## Si₂₈B₆P₄O₇₅ model of BPSG with three B and two P for every 14 Si, reaction P-O + H2S → P-SH + H-O of one molecule with one P-O bond, reacting bond P–O, d = 1.58 Å, one site picked for a low TS, attacked P: 4 O neighbours, leaving O: 1 P, 1 Si neighbours at 131° to the bond, initial state with the molecule next to it
r2SCAN+rVV10 results
remark: the glass is a bond-switching model
Bader charge of the attacked P: 3.77 e
Bader charge of the leaving O: -1.60 e
Bader charge of the molecule's S: 0.09 e
Bader charge of the transferred H: -0.01 e

## phosphosilicate glass (PSG) with P:Si = 1:8 (Si₃₂P₄O₇₄ model), reaction P-O + H2S → P-SH + H-O of one molecule with one P-O bond, one low-TS site: 1.58 Å P–O bond, target P with 4 O nearest neighbours, departing O with 1 P and 1 Si nearest neighbours at an angle of 143° to the bond, at the saddle point
r2SCAN+rVV10 results
remark: the glass is a bond-switching model; other bonds change too; the highest of 2 saddles; a higher saddle may lie on the way
Bader charge of the attacked P: 3.36 e
Bader charge of the leaving O: -1.54 e
Bader charge of the molecule's S: -0.36 e
Bader charge of the transferred H: 0.68 e